Simulation summary

* La<sub>3</sub>Au<sub>4</sub>Sn<sub>4</sub> intermetallic (space group Immm, orthorhombic): PET-MAD-S 1.6 (machine-learned potential) bulk modulus 72 GPa
* Pb5SeTe4 (space group C2/m): GGA-PBE bulk modulus 40 GPa
* Na6MnCl8 (space group Fm-3m): PET-OMat-S (machine-learned potential) bulk modulus 21 GPa
* tungsten chromium oxide (WCrO<sub>6</sub>) (space group Imma, orthorhombic): PET-OMat-S (machine-learned potential) (remark: doubtful: it relaxed to a cell whose proportions differ from the given one's by over 8%) bulk modulus 38 GPa
* ordered Bi<sub>4</sub>Te<sub>2.5</sub>Se<sub>0.5</sub> (space group P2/m, monoclinic): GFN1-xTB (tight binding) bulk modulus 72 GPa
* rock-salt HfN: DFT-LDA bulk modulus 310 GPa [measured: bulk modulus = 306 GPa (rock salt)]
* YSc4N5 (space group I4/m): GGA-PBE bulk modulus 187 GPa
* MoPBr (space group P6<sub>3</sub>mc, hexagonal): PBE+D3(BJ) bulk modulus 64 GPa
* In<sub>4</sub>NP<sub>2</sub>As (space group R3m, rhombohedral): PET-OMat-S (machine-learned potential) bulk modulus 61 GPa
* zinc-blende GeC: DFT-LDA bulk modulus 201 GPa
* Fe<sub>2</sub>Co<sub>3</sub>Ni<sub>3</sub> intermetallic (space group Pmmm, orthorhombic): PET-OMat-S (machine-learned potential) bulk modulus 181 GPa
* YAgIn (space group I4mm): PET-OMat-S (machine-learned potential) bulk modulus 60 GPa
* barium lead zirconium oxide (BaPbZr<sub>2</sub>O<sub>6</sub>) (space group Pmm2, orthorhombic): GGA-PBE bulk modulus 127 GPa
* SnGe<sub>2</sub>SiO<sub>8</sub> (space group Pm, monoclinic): GGA-PBE bulk modulus 211 GPa
* cadmium zinc mercury selenide (Cd<sub>2</sub>ZnHgSe<sub>4</sub>) (space group Pc, monoclinic): Stillinger-Weber (force field) bulk modulus 57 GPa
* strontium hafnium zirconium oxide (Sr<sub>2</sub>HfZrO<sub>6</sub>) (space group C2/m, monoclinic): MACE-MPA-0 (machine-learned potential) bulk modulus 154 GPa
* ordered AlAs<sub>0.75</sub>P<sub>0.25</sub> (space group P-43m, cubic): GFN1-xTB (tight binding) bulk modulus 68 GPa
* In4B4N4AsP3 (space group P3m1): PET-OMat-S (machine-learned potential) bulk modulus 118 GPa
* hafnium niobium titanium carbide (HfNb<sub>2</sub>TiC<sub>4</sub>) (space group C2/m, monoclinic): SevenNet-l3i5 (machine-learned potential) bulk modulus 254 GPa
* diamond-cubic Ge (space group Fd-3m): MACE-MPA-0 (machine-learned potential) bulk modulus 74 GPa [measured: bulk modulus = 74.9 GPa (diamond, 0 K)]
* potassium niobium selenide (K<sub>3</sub>NbSe<sub>4</sub>) (space group R3c, rhombohedral): PET-OMat-S (machine-learned potential) bulk modulus 14 GPa
* chalcopyrite AgAlTe<sub>2</sub>: GGA-PBEsol bulk modulus 50 GPa
* SnGeTi2O8 (space group P3): rigid-ion Morse (force field) bulk modulus 53 GPa
* Sn<sub>2</sub>GeSeTe<sub>2</sub> (space group P3m1, trigonal): PET-OMat-S (machine-learned potential) bulk modulus 29 GPa
* molybdenum cobalt boride (MoCoB) (space group P-62m, hexagonal): MACE-MPA-0 (machine-learned potential) bulk modulus 337 GPa
* GeS (space group R3m, rhombohedral): rVV10 bulk modulus 41 GPa [measured: GeS (alpha-SnS type, Pnma): bulk modulus = 40.7 GPa]
* Si3Ge2Sn (space group Imm2): PET-MAD-S 1.6 (machine-learned potential) bulk modulus 70 GPa
* Li<sub>5</sub>Al<sub>4</sub> intermetallic (space group P-3m1, trigonal): SevenNet-0 (machine-learned potential) bulk modulus 39 GPa
* TaNbAsP (space group Imm2, orthorhombic): MACE-MPA-0 (machine-learned potential) bulk modulus 200 GPa
* Al<sub>6</sub>Sb<sub>2</sub>PAs<sub>3</sub> (space group Cm, monoclinic): MACE-MPA-0 (machine-learned potential) bulk modulus 70 GPa
* B1 PbSe: GGA-PBE bulk modulus 46 GPa [measured: bulk modulus = 50 GPa]
* magnesium zinc cadmium oxide (Mg<sub>2</sub>ZnCd<sub>3</sub>O<sub>6</sub>) (space group Cm, monoclinic): SevenNet-l3i5 (machine-learned potential) bulk modulus 105 GPa